Simulation summary

DFT (r2SCAN) run on Ca-Ti-Cu compound Ca₃Ti₃Cu₄ (P4/mmm) finished: ρ_calc = 4.29 g/cc, energy relative to the most stable decomposition products = 163 meV per atom, atomization energy per atom = 3.54 eV per atom, total DOS at the Fermi energy = 0.69 per eV per atom
DFT (r2SCAN) run on molybdenum silicide (Mo₇Si₃) (Pmc2₁) finished: ρ_calc = 8.68 g/cc, energy relative to the most stable decomposition products = 96 meV per atom, atomization energy per atom = 5.60 eV per atom, total DOS at the Fermi energy = 0.47 per eV per atom
r2SCAN+U run on TlFeO₄C (P2/c) finished: ρ_calc = 5.84 g/cc, energy relative to the most stable decomposition products = 83 meV per atom
r2SCAN+rVV10 run on HfSbSiSe₆ (P2₁/c) finished: ρ_calc = 5.67 g/cc, energy relative to the most stable decomposition products = 27 meV per atom, atomization energy per atom = 4.13 eV per atom, total DOS at the Fermi energy = 0.13 per eV per atom